First-principles data

Task: estimate the scalar-relativistic ωB97M-V result for the Si–Sb pair (neutral atoms, isolated) (lowest potential curve found, separated-atom asymptote set to zero) (remark: not checked against measurements).
Answer: interatomic potential energy U(r) at r = 0.7 Å 484.4 eV, interatomic potential energy U(r) at r = 0.8 Å 294.4 eV, interatomic potential energy U(r) at r = 0.9 Å 182.4 eV, interatomic potential energy U(r) at r = 1 Å 116.7 eV, interatomic potential energy U(r) at r = 1.1 Å 76.80 eV and interatomic potential energy U(r) at r = 1.2 Å 51.39 eV

Task: estimate the scalar-relativistic r²SCAN result for the C–W pair (neutral atoms, isolated) (lowest potential curve found, separated-atom asymptote set to zero) (remark: not checked against measurements).
Answer: interatomic potential energy U(r) at r = 0.2 Å 7058.3 eV, interatomic potential energy U(r) at r = 0.25 Å 4297.5 eV, interatomic potential energy U(r) at r = 0.3 Å 2800.3 eV, interatomic potential energy U(r) at r = 0.35 Å 1889.9 eV, interatomic potential energy U(r) at r = 0.4 Å 1307.1 eV and interatomic potential energy U(r) at r = 0.45 Å 927.4 eV

Q: What does scalar-relativistic ωB97M-V give for the Ne–Ni pair (neutral atoms, isolated) (lowest potential curve found, separated-atom asymptote set to zero) (remark: not checked against measurements)?
A: The interatomic potential energy U(r) at r = 0.45 Å is 745.7 eV, the interatomic potential energy U(r) at r = 0.5 Å is 536.8 eV, the interatomic potential energy U(r) at r = 0.6 Å is 298.1 eV, the interatomic potential energy U(r) at r = 0.7 Å is 177.9 eV, the interatomic potential energy U(r) at r = 0.8 Å is 109.9 eV and the interatomic potential energy U(r) at r = 0.9 Å is 67.66 eV.

Task: estimate the scalar-relativistic CCSD(T) result for the Cl–Se pair (neutral atoms, isolated) (lowest potential curve found, separated-atom asymptote set to zero) (remark: not checked against measurements).
Answer: interatomic potential energy U(r) at r = 0.4 Å 2096.4 eV, interatomic potential energy U(r) at r = 0.45 Å 1551.1 eV, interatomic potential energy U(r) at r = 0.5 Å 1143.1 eV, interatomic potential energy U(r) at r = 0.6 Å 628.0 eV, interatomic potential energy U(r) at r = 0.7 Å 374.6 eV and interatomic potential energy U(r) at r = 0.8 Å 239.4 eV

Task: estimate the scalar-relativistic ωB97M-V result for the Zr–Tl pair (neutral atoms, isolated) (lowest potential curve found, separated-atom asymptote set to zero) (remark: not checked against measurements).
Answer: interatomic potential energy U(r) at r = 0.35 Å 10881.3 eV, interatomic potential energy U(r) at r = 0.4 Å 7496.5 eV, interatomic potential energy U(r) at r = 0.45 Å 5245.7 eV, interatomic potential energy U(r) at r = 0.5 Å 3744.0 eV, interatomic potential energy U(r) at r = 0.6 Å 2055.9 eV and interatomic potential energy U(r) at r = 0.7 Å 1206.8 eV

Q: What does scalar-relativistic ωB97M-V give for the Nb–Xe pair (neutral atoms, isolated) (lowest potential curve found, separated-atom asymptote set to zero) (remark: not checked against measurements)?
A: The interatomic potential energy U(r) at r = 0.8 Å is 642.9 eV, the interatomic potential energy U(r) at r = 0.9 Å is 413.8 eV, the interatomic potential energy U(r) at r = 1 Å is 276.3 eV, the interatomic potential energy U(r) at r = 1.1 Å is 188.0 eV, the interatomic potential energy U(r) at r = 1.2 Å is 129.5 eV and the interatomic potential energy U(r) at r = 1.3 Å is 90.37 eV.

Q: What does scalar-relativistic ωB97M-V give for an isolated pair of neutral Zn and Sn atoms (lowest electronic state found, relative to the separate atoms) (remark: not checked against measurements)?
A: The interatomic potential energy U(r) at r = 0.3 Å is 9244.8 eV, the interatomic potential energy U(r) at r = 0.35 Å is 6199.3 eV, the interatomic potential energy U(r) at r = 0.4 Å is 4350.2 eV, the interatomic potential energy U(r) at r = 0.45 Å is 3111.6 eV, the interatomic potential energy U(r) at r = 0.5 Å is 2213.1 eV and the interatomic potential energy U(r) at r = 0.6 Å is 1190.6 eV.

Task: estimate the scalar-relativistic MP2 result for the Ar–W pair (neutral atoms, isolated) (lowest potential curve found, separated-atom asymptote set to zero) (remark: not checked against measurements; lacks spin-orbit coupling, which matters here).
Answer: interatomic potential energy U(r) at r = 2.8 Å 0.200 eV, interatomic potential energy U(r) at r = 3 Å 0.092 eV and interatomic potential energy U(r) at r = 3.25 Å 0.020 eV

Task: estimate the scalar-relativistic CCSD(T) result for the Kr–W pair (neutral atoms, isolated) (lowest potential curve found, separated-atom asymptote set to zero) (remark: not checked against measurements; lacks spin-orbit coupling, which matters here).
Answer: interatomic potential energy U(r) at r = 1.8 Å 8.665 eV, interatomic potential energy U(r) at r = 2 Å 3.878 eV, interatomic potential energy U(r) at r = 2.2 Å 1.829 eV, interatomic potential energy U(r) at r = 2.4 Å 0.983 eV, interatomic potential energy U(r) at r = 2.6 Å 0.507 eV and interatomic potential energy U(r) at r = 2.8 Å 0.247 eV

Q: What does scalar-relativistic ωB97M-V give for a single gas-phase pair of neutral Se atoms (lowest potential curve found, separated-atom asymptote set to zero) (remark: not checked against measurements)?
A: The interatomic potential energy U(r) at r = 1.2 Å is 56.14 eV, the interatomic potential energy U(r) at r = 1.3 Å is 35.46 eV, the interatomic potential energy U(r) at r = 1.4 Å is 21.45 eV, the interatomic potential energy U(r) at r = 1.5 Å is 12.04 eV, the interatomic potential energy U(r) at r = 1.6 Å is 5.812 eV and the interatomic potential energy U(r) at r = 1.8 Å is -0.732 eV.

Q: What does scalar-relativistic LDA give for the Co–Ba pair (neutral atoms, isolated) (lowest potential curve found, separated-atom asymptote set to zero) (remark: not checked against measurements)?
A: The interatomic potential energy U(r) at r = 0.3 Å is 9111.3 eV, the interatomic potential energy U(r) at r = 0.35 Å is 6111.4 eV, the interatomic potential energy U(r) at r = 0.4 Å is 4283.1 eV, the interatomic potential energy U(r) at r = 0.45 Å is 3029.6 eV, the interatomic potential energy U(r) at r = 0.5 Å is 2155.9 eV and the interatomic potential energy U(r) at r = 0.6 Å is 1166.1 eV.

Task: estimate the scalar-relativistic Hartree-Fock result for an isolated pair of neutral Pd and Sn atoms (lowest electronic state found, relative to the separate atoms) (remark: not checked against measurements).
Answer: interatomic potential energy U(r) at r = 1.4 Å 46.60 eV, interatomic potential energy U(r) at r = 1.5 Å 29.76 eV, interatomic potential energy U(r) at r = 1.6 Å 18.76 eV, interatomic potential energy U(r) at r = 1.8 Å 6.986 eV, interatomic potential energy U(r) at r = 2 Å 2.116 eV and interatomic potential energy U(r) at r = 2.2 Å 0.210 eV